At the optB88-vdW//r2SCAN+rVV10 level, the reaction RuCp2 → C10H9Ru* + H* (by C-H scission; RuCp2 = bis(cyclopentadienyl)ruthenium) at a full inhibitor layer of ethanol (bound by EtOH → C2H5O* + ½ H2; 5.7 per nm²), less one molecule per cell, on clean Ru(0001) (1.57 nm² supercell) (remark: not checked against measurements; the inhibitors move aside, over an unknown barrier) shows a ΔE$_{rxn}$ (separated reactants → adsorbed products) of -0.13 eV.